Calculations on PdPt3Ni4Ge2Ti2 (I4mm) with r2SCAN yield a formation energy of -0.42 eV per atom. Calculations on the (010) surface of CoCrP2 (P21/m) (7.7 Å film) with PET-OMat-S (machine-learned potential) yield a surface energy of 1.80 J/m². Calculations on B incorporated on the Si sublattice in gittinsite (CaZrSi2O7) (1 in every 6 substituted) with r2SCAN yield a net spin moment of the cell of 1 μB and a largest spin moment on one atom of 0.627 μB. Calculations on Pt2NiZn intermetallic (I4/mmm) with r2SCAN+SOC yield a density of states within about 0.2 eV of the Fermi level of 0.702 states/eV per atom, a largest spin moment on one atom of 0.988 μB and a largest orbital moment on one atom, in size of 0.074 μB. Calculations on a neutral Se vacancy defect in a sheet of BiSeBr (periodic cell with 36 atoms) with r2SCAN (remark: doubtful) yield an electron affinity of 4.84 eV. Calculations on neutral interstitial Sc in magnesium scandium bromide MgSc2Br6 (C2/m) (periodic cell with 27 atoms) with r2SCAN+D3(BJ) yield a largest shift of a host atom of 0.219 Å. With r2SCAN, we obtain for Sb incorporated on the Si sublattice in La4SiAs2Se (P2/m) (1 in every 4 substituted) a substitution energy of -1.73 eV. With HSE06, we obtain for Zr3Co3Zn2Hg intermetallic (Amm2) (remark: doubtful: the cell isn't fully relaxed) a volume of 17.0 Å³ per atom. Calculations on the (101) surface plane of Mg2Pt intermetallic (I4/mcm) (14.7 Å slab) with r2SCAN+SOC yield a work function of 3.86 eV. Calculations on the francium tin arsenide FrSnAs (P63mc) with HSE06 yield a calculated band gap of 0.49 eV. With r2SCAN, we obtain for a neutral Cr-on-W antisite defect in tungsten chromium boride WCrB (Pnma) (24-atom supercell, elemental reference states) a formation energy of 0.66 eV. With BLYP, we obtain for the (11-20) surface plane of potassium rhodium fluoride KRhF6 (R-3m) (11.3 Å slab) a work function of 7.49 eV.